La,V-codoped polar orthorhombic HfO2 (Pca2₁) with 9.38% La and 9.38% V on the cation sites, no applied stress, random alloy modelled by one Hf26La3V3O64 SQS, single-domain, axis convention: 1 the longest axis, 3 parallel to P on the fluorite-referenced branch | r2SCAN+rVV10 (remark: the polar phase is strongly distorted) | clamped-ion piezoelectric stress constant e33 0.45 C m⁻² | ion-relaxation contribution to e33 -2.80 C m⁻² | clamped-ion elastic stiffness C33 428 GPa
La,P-codoped polar orthorhombic Hf0.5Zr0.5O2 (Pca2₁) with 3.12% La and 3.12% P on the cation sites, no applied stress, random alloy modelled by one Hf15Zr15LaPO64 SQS, single-domain, axis convention: 1 the longest axis, 3 parallel to P on the fluorite-referenced branch | r2SCAN+rVV10 | clamped-ion piezoelectric stress constant e33 0.57 C m⁻² | ion-relaxation contribution to e33 -1.92 C m⁻² | clamped-ion elastic stiffness C33 429 GPa
Y,Mo-codoped polar orthorhombic Hf0.5Zr0.5O2 (Pca2₁) with 12.5% Y and 6.25% Mo on the cation sites, no applied stress, random alloy modelled by one Hf13Zr13Y4Mo2O64 SQS, single-domain, axis convention: 1 the longest axis, 3 parallel to P on the fluorite-referenced branch | r2SCAN+rVV10 | clamped-ion piezoelectric stress constant e33 0.61 C m⁻² | ion-relaxation contribution to e33 -2.42 C m⁻² | clamped-ion elastic stiffness C33 428 GPa
HfO2:Ba (Pca2₁, 6.25% cation-site substitution, 3.12% of O sites vacant for charge balance), (111)-oriented film, ε = +2% (biaxial), one Hf30Ba2O62 special quasirandom structure, monodomain, x1 along the long cell axis, x3 along P referenced to fluorite | r2SCAN+rVV10 (remark: functionals disagree widely) | clamped-ion piezoelectric stress constant e33 0.42 C m⁻² | ion-relaxation contribution to e33 -1.72 C m⁻²